Computed values

formula & symmetry & case & method & substitution energy [eV] \\
\hline
BaNiO3 & P63mc & Ca substituting for Ba, 1 in 6 & HSE & 0.72 \\
FeCo$_{2}$Ni$_{2}$ & I4mm & Pd dopant on a Co site (next to 8 Co and 4 Fe), sublattice concentration 1/18 & r²SCAN & 0.27 \\
YAg$_{2}$Si$_{2}$ & I4/mmm & Ti dopant on an Y site, sublattice concentration 1/5 & r²SCAN & 2.69 \\
A15 Mo$_{3}$Pt & - & Ni dopant on a Pt site, sublattice concentration 1/8 & r²SCAN & 0.59 \\